Li<sub>2</sub>MgGeTe<sub>4</sub> (I-4), +1% equibiaxial strain in (001)
functional: DFT (LDA)
strain-induced change in total energy: 0.427 meV atom⁻¹
mean in-plane stress (negative in compression): 0.221 GPa

Ba<sub>2</sub>ReH<sub>7</sub> (Cm), biaxially strained by +1.6% in the (001) plane, cell otherwise fixed
functional: vdW-DF3-opt2
strain-induced change in total energy: 2.011 meV atom⁻¹
mean in-plane stress (negative in compression): 1.478 GPa

alpha-Ti, biaxially strained by +2.4% in the (10-10) plane, cell otherwise fixed
functional: EAM (force field)
strain-induced change in total energy: 15.22 meV atom⁻¹
mean in-plane stress (negative in compression): 5.412 GPa

MgMoSe<sub>4</sub> (C2/c), +3% equibiaxial strain in (010)
functional: r2SCAN+rVV10
strain-induced change in total energy: 10.62 meV atom⁻¹
mean in-plane stress (negative in compression): 2.338 GPa

InAl4N2P3 (R3m), +3% biaxial strain in the (10-10) plane
functional: vdW-DF3-opt2
strain-induced change in total energy: 17.48 meV atom⁻¹
mean in-plane stress (negative in compression): 5.330 GPa

alpha-WO<sub>3</sub> (P4/ncc), -1.5% [110] uniaxial strain
functional: DFT-r2SCAN
strain-induced change in total energy: 2.712 meV atom⁻¹
applied uniaxial stress (σ > 0 for tension): -4.449 GPa

MgHgGe2As4 (I-4), +1.2% uniaxial strain along [001]
functional: DFT-r2SCAN
strain-induced change in total energy: 0.527 meV atom⁻¹
applied uniaxial stress (σ > 0 for tension): 0.573 GPa

orthorhombic Bi<sub>2</sub>SiO<sub>5</sub> (Cmc2<sub>1</sub>), shear strain of +2.4% between the [001] and [010] directions
functional: SevenNet-l3i5+D3(BJ) (machine-learned potential)
strain-induced change in total energy: 1.253 meV atom⁻¹
shear stress: 1.202 GPa